Computed values

F-covered Au(100) at a coverage of 17.8 F atoms/nm², starting from the clean surface, 1.34 nm² cell by r2SCAN+rVV10 (remark: a rebuilt layer, which a real surface needn't reach) → mean q_Bader(Au) before modification, lifted surface Au bonded to 4 added F atoms -0.05 e, mean Bader charge of lifted surface Au bonded to 4 F from the added atoms, after modification 1.50 e, mean Au–Au back-bond length before modification (intact bonds, lifted surface Au bonded to 4 added F) 2.900 Å, Au–Au distance following modification, averaged over the intact back bonds of a lifted surface Au carrying 4 added F 3.204 Å
rearranged NH2/NH-terminated amorphous Si3N4 after adsorption of 3.4 HF/nm², 1.16 nm² cell by r2SCAN+rVV10 (remark: a rebuilt layer, which a real surface needn't reach; one patch of a glass that a learned potential made; the starting surface has a lower form) → mean q_Bader(Si) before modification, lifted surface Si bonded to 1 added F atoms 3.19 e, mean Bader charge of lifted surface Si bonded to 1 F from the added atoms, after modification 3.27 e, mean d(Si–N) of intact back bonds before modification (lifted surface Si bearing 1 added F) 1.766 Å, Si–N bond length following modification, averaged over the intact back bonds of raised surface Si bonded to 1 added F 1.730 Å
GaN(10-10) whose top Ga and N atoms carry one NH2 and one H respectively, after adsorbing 6.1 HCl per nm², 0.99 nm² cell by r2SCAN+rVV10 → Q_Bader (mean, before modification) of surface Ga that ends up bonded to 1 added Cl 1.69 e, mean net atomic charge (Bader) after modification, surface Ga with 1 added Cl neighbors 1.67 e, avg. Ga-N back bond length, surface before modification, intact bonds, surface Ga with 1 added Cl 1.954 Å, average backbond length to N after the modification for surface Ga bound to 1 of the added Cl (intact backbonds only) 1.936 Å
HF-modified AlN(0001) (8.0 HF adsorbed per nm², top Al initially 75% OH-capped and 25% H2O-capped), 1.00 nm² cell by r2SCAN+rVV10 (remark: a rebuilt layer, which a real surface needn't reach; the polar slab has an unscreened field; the starting surface has a lower form) → mean q_Bader(Al) before modification, lifted surface Al bonded to 2 added F atoms 2.52 e, mean Bader charge of lifted surface Al bonded to 2 F from the added atoms, after modification 2.62 e